DFT results

DFT-PBE run on CuZn in #166, Mg-on-Zn substitution (Mg_{Zn}), 1 in 16 (remark: doubtful: it includes the strain energy of another functional's geometry) finished: substitutional energy = 0.26 eV
DFT (LDA) run on CdGa2GeN4 in #82, In-on-Cd substitution (In_{Cd}), under +1.5% of biaxial strain in the (001) plane, 1 in 4 (remark: doubtful: it includes the strain energy of another functional's geometry) finished: substitutional energy = 0.22 eV
DFT-PBEsol run on Y2Pt2BiSb in #160, Te-on-Sb substitution (Te_{Sb}), 1 in 4 (remark: doubtful: it includes the strain energy of another functional's geometry) finished: substitutional energy = 0.68 eV
PBE+D3(BJ) run on Ga2AsBi in #160, Sn-on-As substitution (Sn_{As}), 1 in 13 (remark: doubtful: it includes the strain energy of another functional's geometry) finished: substitutional energy = 0.35 eV